Simulation summary

Ba2PbAs2 [Cmc21]
functional: MACE-MPA-0 (machine-learned potential)
E$_{f}$: -0.83 eV atom⁻¹

monoclinic NaOH(010) surface, 5.1 Å slab
functional: DFT-PBEsol
specific surface energy: 0.50 J m⁻²

B20 NiSi(001) surface, 11.2 Å slab
functional: DFT-PBE
DOS at E$_{F}$: 0.323 states/eV per atom

zinc-blende SiGe [F-43m]
functional: DFT (LDA)
cell volume per atom: 20.9 A^3/atom

HfMoO5 [Pmc21]
functional: MACE-MPA-0 (machine-learned potential)
Debye temperature from elastic constants: 220.3 K

Al$_{2}$Sc$_{3}$YN$_{6}$ [P3m1], neutral yttrium vacancy, 48-atom simulation cell
functional: DFT-r2SCAN
average nearest-neighbor outward relaxation at the defect site: 0.090 Å
largest displacement magnitude among host-lattice atoms: 0.107 Å

Ti$_{2}$CN(110) surface [P4/mmm], 4.2 Å slab
functional: DFT-PBE
remark: doubtful: it includes the strain energy of another functional's geometry
specific surface energy: 1.49 J m⁻²

TiGeO$_{4}$(010) surface [Cmmm], 16.3 Å slab
functional: PET-OMAD-S (machine-learned potential)
specific surface energy: 1.05 J m⁻²

NbSi2C3 [P3m1], neutral Si vacancy (site 2 of 2), 24-atom cell, from the pure elements
functional: SCAN
remark: doubtful: it includes the strain energy of another functional's geometry
formation energy E$_{f}$: 5.02 eV

Al$_{4}$CuRu(100) surface [P2$_{1}$/m], 4.1 Å slab
functional: DFT-PBE
WF: 4.18 eV

PdCoSi$_{2}$(100) surface [P2$_{1}$], 4.6 Å slab
functional: DFT-r2SCAN
remark: doubtful: it includes the strain energy of another functional's geometry
specific surface energy: 1.05 J m⁻²

Al$_{2}$AsBi(11$\bar{2}$0) surface [P3m1], 6.4 Å slab
functional: DFT-PBE
ionization energy: 4.68 eV